Computed values

[PBEsol on rescaled r2SCAN geometries (VASP)] aluminum nitride in F-43m, No. 216, Li interstitial at the (111) ISF, charge state +1, relative to its most stable bulk site on the lower-energy side of the polar fault (remark: not checked against measurements; uncertain by about 0.02 eV from the potential step across the fault): site energy at 1.4 Å from the fault center toward the cation face, next to 3 N = 0.477 eV, site energy at 4.1 Å from the fault center toward the cation face, next to 4 N = 0.003 eV